{"compound": "hexagonal PdSe(11-20) surface", "space_group": "#194", "system": "7.6 Å slab", "method": "PBEsol", "work function [eV]": 5.07}
{"compound": "cubic CeS(110) surface", "space_group": "#225", "system": "4.0 Å slab", "method": "PBE", "surface energy [J/m²]": 1.21}
{"compound": "zinc-blende CdTe", "space_group": "F-43m", "system": "(110) surface, 7.0 Å film", "method": "LAK", "electron affinity [eV]": 3.66, "experiment": "CdTe (zinc blende, F-43m): electron affinity 4.3 eV"}
{"compound": "monoclinic HfCl4", "space_group": "#13", "method": "PBE+D3(BJ)", "remark": "doubtful", "hole mass (harmonic mean over directions) [m_e]": 1.754}
{"compound": "SnGeTe2", "space_group": "R3m", "system": "(11-20) surface, 4.3 Å film", "method": "PBE", "ionization energy [eV]": 4.02}
{"compound": "orthorhombic Ta2O5(010) surface", "space_group": "#65", "system": "19.5 Å slab", "method": "PBEsol", "electron affinity [eV]": 4.75, "experiment": "Ta2O5 (phase not stated): electron affinity 3.3 eV"}
{"compound": "trigonal Ti4HfS5Se5", "space_group": "#156", "method": "PBE+D3(BJ)", "formation energy [eV per atom]": -1.29}
{"compound": "orthorhombic Al3GaTi4", "space_group": "#47", "method": "MACE-MPA-0 (machine-learned potential)", "formation energy [eV per atom]": -0.43}
{"compound": "r-BN", "space_group": "#160", "system": "sheet, 4L", "method": "LDA", "hole mass (harmonic mean over directions) [m_e]": 1.092}
{"compound": "monoclinic Mo3WSTe7", "space_group": "#6", "system": "As dopant on a S site, substitution level 1/4", "method": "LDA", "remark": "doubtful: it includes the strain energy of another functional's geometry", "substitution energy [eV]": 1.54}
{"compound": "tetragonal Al2Ti(001) surface", "space_group": "#141", "system": "12.1 Å slab", "method": "PET-OMat-S (machine-learned potential)", "surface energy [J/m²]": 1.54}
{"compound": "monoclinic SnCuAg2", "space_group": "#11", "system": "-1.2% biaxial strain in the (001) plane, indexed on the ordered cell", "method": "r2SCAN", "density of states within about 0.4 eV of the Fermi level [states/eV per atom]": 0.248}